DFT results

1. stishovite (SiO2), (110) surface plane, 14.7 Å film: r2SCAN meta-GGA electron affinity 3.44 eV [measured: SiO2 (amorphous): electron affinity 0.9 eV (298 K)]
2. (100)-oriented orthorhombic SnAg3 surface, 7.3 Å film: DFT (PBE) surface energy 0.60 J/m²
3. cubic Zn4Te3Se in P-43m, no. 215: PBEsol+D3(BJ) hole mass (harmonic mean over directions) 0.197 m_e, shear modulus (Hill average) 22.44 GPa, Young's modulus (Hill average) 59.29 GPa, elastic constant C11 74.13 GPa, elastic constant C12 45.68 GPa, elastic constant C44 30.47 GPa
4. NiZnInSb in P3m1, (11-20) surface, 6.4 Å film: DFT (PBE) mean distance to the nearest neighbour 2.556 Å, distance between the film's outermost nuclei 4.573 Å, shortest distance between two atoms 2.458 Å